| compound | system | theory | internuclear distance of the scissile Si–O bond to the leaving group [Å] |
|---|---|---|---|
| the first intermediate in the aqueous cleavage of the Si-O bond of Si(OSiH3)2F-OSiH3 (a cluster model of SiO2) by HF with H3O⁺ | 3 further explicit waters, etchant at 1 mol/L, its parts already together, associative path; at this point: adduct | B3LYP-D4/C-PCM | 1.692 |